{"formula": "zinc-blende SiGe", "sg": "F-43m", "case": "P on Si's site next to a vacancy of Si, an ordered alloy, net spin 2 μB at charge -1 and 1 μB at charge -2", "xc": "HISS", "remark": "the same atoms are lower as another defect; the spin is unsure; such values missed their lab check", "FWHM at 0 K of the luminescence from hole capture by a centre of charge -2 [eV]": 0.13}
{"formula": "hexagonal lanthanum oxide", "case": "chromium at the lanthanum position (Cr_{La}), μ_tot(q = +1) = 2 μB, μ_tot(q = 0) = 3 μB", "xc": "HISS", "remark": "the host also self-traps holes; such values missed their lab check", "FWHM at 0 K of the luminescence from hole capture by a centre of charge 0 [eV]": 0.62}
{"formula": "diamond cubic silicon", "case": "substitutional bismuth dopant adjacent to interstitial chlorine (Bi_{Si}–Clᵢ), μ_tot(q = +1) = 1 μB, μ_tot(q = 0) = 0 μB", "xc": "hybrid DFT (HSE06)", "remark": "it has rearranged away from the named sites; one charge is never the lowest (negative U); the pair isn't bound at some charges; such values missed their lab check", "photoluminescence linewidth at 0 K for recombination of a conduction-band electron with the defect in charge state +1 [eV]": 0.07, "FWHM at 0 K of the luminescence from hole capture by a centre of charge 0 [eV]": 0.07}
{"formula": "rutile SnO2", "sg": "P42/mnm", "case": "Tc on Sn's site, net spin 1 μB at charge +2 and 2 μB at charge +1", "xc": "hybrid DFT (HSE06)", "remark": "such values missed their lab check", "photoluminescence linewidth at 0 K for recombination of a conduction-band electron with the defect in charge state +2 [eV]": 0.49}
{"formula": "C", "sg": "Fd-3m", "case": "Si on C's site next to a vacancy of C, net spin 1 μB at charge -1 and 0 μB at charge -2", "xc": "HISS", "remark": "such values missed their lab check", "photoluminescence linewidth at 0 K for recombination of a conduction-band electron with the defect in charge state -1 [eV]": 0.44, "FWHM at 0 K of the luminescence from hole capture by a centre of charge -2 [eV]": 0.12}
{"formula": "HfZrO4", "sg": "Pc", "case": "W on Hf's site next to interstitial H, net spin 1 μB at charge +2 and 2 μB at charge +1, in a metastable form at charge +1", "xc": "DFT (r2SCAN)", "remark": "the pair isn't bound at some charges; such values missed their lab check", "photoluminescence linewidth at 0 K for recombination of a conduction-band electron with the defect in charge state +2 [eV]": 0.51}
{"formula": "α-gallium nitride", "case": "interstitial tantalum (Taᵢ), total magnetic moment 1 μB for q = +2 and 0 μB for q = +1, metastable configuration at q = +2", "xc": "HISS", "remark": "the same atoms are lower as another defect; such values missed their lab check", "photoluminescence linewidth at 0 K for recombination of a conduction-band electron with the defect in charge state +2 [eV]": 0.33, "FWHM at 0 K of the luminescence from hole capture by a centre of charge +1 [eV]": 0.29}
{"formula": "zinc-blende gallium arsenide", "case": "beryllium at the gallium position adjacent to a gallium monovacancy (Be_{Ga}–V_{Ga}), total magnetic moment 3 μB for q = -1 and 2 μB for q = -2, metastable configuration at q = -1", "xc": "hybrid DFT (HSE06)", "remark": "the spin is unsure; the pair isn't bound at some charges; such values missed their lab check", "photoluminescence linewidth at 0 K for recombination of a conduction-band electron with the defect in charge state -1 [eV]": 0.13, "FWHM at 0 K of the luminescence from hole capture by a centre of charge -2 [eV]": 0.10}
{"formula": "monoclinic hafnium oxide", "sg": "#14", "case": "magnesium at the hafnium position adjacent to titanium at the hafnium position (Mg_{Hf}–Ti_{Hf}), total magnetic moment 0 μB for q = 0 and 1 μB for q = -1, metastable configuration at q = -1", "xc": "hybrid DFT (HSE06)", "remark": "one charge is never the lowest (negative U); the host also self-traps holes; such values missed their lab check", "FWHM at 0 K of the luminescence from hole capture by a centre of charge -1 [eV]": 0.58}
{"formula": "monoclinic zirconia", "case": "interstitial carbon (Cᵢ), total magnetic moment 0 μB for q = 0 and 1 μB for q = -1, metastable configuration at q = 0", "xc": "DD-r²SCAN", "remark": "one charge is never the lowest (negative U); a lower electronic state was found; the host also self-traps holes; such values missed their lab check", "FWHM at 0 K of the luminescence from hole capture by a centre of charge -1 [eV]": 0.62}
{"formula": "cubic scandium oxide", "case": "oxygen monovacancy (V_{O}), μ_tot(q = +1) = 1 μB, μ_tot(q = 0) = 0 μB", "xc": "HISS", "remark": "such values missed their lab check", "photoluminescence linewidth at 0 K for recombination of a conduction-band electron with the defect in charge state +1 [eV]": 0.54, "FWHM at 0 K of the luminescence from hole capture by a centre of charge 0 [eV]": 0.57}
{"formula": "zinc-blende GaP", "sg": "F-43m", "case": "Pt on Ga's site, net spin 1 μB at charge -2 and 0 μB at charge -3", "xc": "DD-r²SCAN", "remark": "such values missed their lab check", "FWHM at 0 K of the luminescence from hole capture by a centre of charge -3 [eV]": 0.14}
{"formula": "wurtzite aluminum nitride", "case": "palladium at the aluminum position (Pd_{Al}), μ_tot(q = 0) = 3 μB, μ_tot(q = -1) = 2 μB", "xc": "DFT (r2SCAN)", "remark": "such values missed their lab check", "photoluminescence linewidth at 0 K for recombination of a conduction-band electron with the defect in charge state 0 [eV]": 0.47, "FWHM at 0 K of the luminescence from hole capture by a centre of charge -1 [eV]": 0.46}
{"formula": "alpha-alumina", "case": "oxygen divacancy (V_{O}–V_{O}), μ_tot(q = +2) = 0 μB, μ_tot(q = +1) = 1 μB", "xc": "HISS", "remark": "such values missed their lab check", "photoluminescence linewidth at 0 K for recombination of a conduction-band electron with the defect in charge state +2 [eV]": 0.69, "FWHM at 0 K of the luminescence from hole capture by a centre of charge +1 [eV]": 0.70}
{"formula": "4H-silicon carbide", "case": "arsenic at the silicon position adjacent to interstitial hydrogen (As_{Si}–Hᵢ), cubic-like Si lattice site (k), N↑ − N↓ = 1 at charge +1 and 0 at charge 0 (moments in μB), local-minimum but not lowest-energy structure at charge +1", "xc": "DFT (r2SCAN)", "remark": "one charge is never the lowest (negative U); such values missed their lab check", "photoluminescence linewidth at 0 K for recombination of a conduction-band electron with the defect in charge state +1 [eV]": 0.50}
{"formula": "β-silicon nitride", "case": "silicon-on-nitrogen antisite adjacent to interstitial hydrogen (Si_{N}–Hᵢ), N site with 3 Si ligands, mean bond length 1.74 Å, net spin moment 1 μB when the charge is -1 and 0 μB when it is -2, metastable geometry at charge -2", "xc": "DD-r²SCAN", "remark": "one charge is never the lowest (negative U); the pair isn't bound at some charges; such values missed their lab check", "photoluminescence linewidth at 0 K for recombination of a conduction-band electron with the defect in charge state -1 [eV]": 0.54, "FWHM at 0 K of the luminescence from hole capture by a centre of charge -2 [eV]": 0.55}
{"formula": "cubic Y2O3", "sg": "Ia-3", "case": "Sn on Y's site, on the Y site with 6 O neighbours at a mean 2.28 Å, net spin 0 μB at charge -1 and 1 μB at charge -2", "xc": "DD-r²SCAN", "remark": "one charge is never the lowest (negative U); the host also self-traps holes; such values missed their lab check", "FWHM at 0 K of the luminescence from hole capture by a centre of charge -2 [eV]": 0.45}
{"formula": "monoclinic gallium oxide", "case": "fluorine at the oxygen position adjacent to a gallium monovacancy (F_{O}–V_{Ga}), Ga site: 4-fold O coordination, mean distance 1.84 Å, O site: 3-fold Ga coordination, mean distance 1.91 Å, net moment 3 μB (q = +1) and 2 μB (q = 0), metastable geometry for q = 0", "xc": "HISS", "remark": "the spin is unsure; such values missed their lab check", "photoluminescence linewidth at 0 K for recombination of a conduction-band electron with the defect in charge state +1 [eV]": 0.62}
{"formula": "wurtzite beryllium oxide", "sg": "#186", "case": "boron at the beryllium position (B_{Be}), total magnetic moment 0 μB for q = -3 and 1 μB for q = -4, metastable configuration at q = -3", "xc": "DD-r²SCAN", "remark": "the same atoms are lower as another defect; an unsure charge correction; such values missed their lab check", "FWHM at 0 K of the luminescence from hole capture by a centre of charge -4 [eV]": 0.74}
{"formula": "zircon-type ZrSiO₄", "case": "phosphorus at the silicon position (P_{Si}), total magnetic moment 1 μB for q = -2 and 0 μB for q = -3, metastable configuration at q = -2", "xc": "hybrid DFT (HSE06)", "remark": "it has rearranged away from the named sites; one charge is never the lowest (negative U); such values missed their lab check", "FWHM at 0 K of the luminescence from hole capture by a centre of charge -3 [eV]": 0.56}
{"formula": "diamond-cubic germanium", "case": "silicon-vacancy complex (Si_{Ge}–V_{Ge}), μ_tot(q = -2) = 2 μB, μ_tot(q = -3) = 1 μB", "xc": "DD-r²SCAN", "remark": "the spin is unsure; the pair isn't bound at some charges; depends on the cell's size; such values missed their lab check", "photoluminescence linewidth at 0 K for recombination of a conduction-band electron with the defect in charge state -2 [eV]": 0.06, "FWHM at 0 K of the luminescence from hole capture by a centre of charge -3 [eV]": 0.04}
{"formula": "hafnon (hafnium silicate)", "case": "zinc at the hafnium position (Zn_{Hf}), μ_tot(q = -1) = 1 μB, μ_tot(q = -2) = 0 μB", "xc": "DD-r²SCAN", "remark": "one charge is never the lowest (negative U); such values missed their lab check", "photoluminescence linewidth at 0 K for recombination of a conduction-band electron with the defect in charge state -1 [eV]": 0.62}
{"formula": "zinc-blende CdTe", "sg": "F-43m", "case": "Ru on Cd's site, net spin 1 μB at charge +1 and 2 μB at charge 0, in a metastable form at charge 0", "xc": "hybrid DFT (HSE06)", "remark": "such values missed their lab check", "photoluminescence linewidth at 0 K for recombination of a conduction-band electron with the defect in charge state +1 [eV]": 0.12, "FWHM at 0 K of the luminescence from hole capture by a centre of charge 0 [eV]": 0.11}
{"formula": "bixbyite In2O3", "sg": "Ia-3", "case": "Os on In's site, on the In site with 6 O neighbours at a mean 2.19 Å, net spin 2 μB at charge +3 and 3 μB at charge +2, in a metastable form at charge +2", "xc": "DD-r²SCAN", "remark": "such values missed their lab check", "photoluminescence linewidth at 0 K for recombination of a conduction-band electron with the defect in charge state +3 [eV]": 0.54}
{"formula": "InGaZnO4", "sg": "P2/m", "case": "W on In's site next to interstitial O, with its cations ordered, on the In site with 6 O neighbours at a mean 2.19 Å, net spin 0 μB at charge +3 and 1 μB at charge +2, in a metastable form at charge +2", "xc": "HISS", "remark": "one charge is never the lowest (negative U); such values missed their lab check", "FWHM at 0 K of the luminescence from hole capture by a centre of charge +2 [eV]": 0.45}
{"formula": "zinc-blende indium phosphide", "sg": "#216", "case": "copper at the indium position (Cu_{In}), μ_tot(q = 0) = 2 μB, μ_tot(q = -1) = 1 μB", "xc": "HISS", "remark": "such values missed their lab check", "photoluminescence linewidth at 0 K for recombination of a conduction-band electron with the defect in charge state 0 [eV]": 0.13, "FWHM at 0 K of the luminescence from hole capture by a centre of charge -1 [eV]": 0.11}
{"formula": "rutile germanium dioxide", "case": "germanium monovacancy (V_{Ge}), μ_tot(q = -2) = 2 μB, μ_tot(q = -3) = 1 μB", "xc": "DD-r²SCAN", "remark": "such values missed their lab check", "photoluminescence linewidth at 0 K for recombination of a conduction-band electron with the defect in charge state -2 [eV]": 0.68}